Calculated properties

Calculations on the (010) ordered Mg0.5Cd0.5Te surface (Cm, No. 8) (9.2 Å thick film) with r2SCAN yield an EA of 3.4 eV. With r2SCAN+D3(BJ), we obtain for an isolated sheet of mercury selenide (Pnma, No. 62) (3-layer slab) an EA of 4.6 eV.